First-principles data

r²SCAN-L run on cubic K2TaRuO6 in Fm-3m, cubic (remark: not the ground state) finished: magnetic moment = 0.24 μB/atom
DFT-LDA run on rhombohedral Ti2InN in R3m, rhombohedral, (11-20) in-plane biaxial strain of -3% finished: DOS within ~0.2 eV of EF = 0.555 states/eV per atom, average Fermi velocity = 2.694 10⁵ m/s
DFT (r2SCAN) run on orthorhombic Zr3NbO8 in Pmm2, orthorhombic finished: E_form = -3.47 eV atom⁻¹
PET-OMat-S+D3(BJ) (machine-learned potential) run on 15R-ZnS in R3m finished: ΔE (vs. P3m1 phase) = 1.47 meV/atom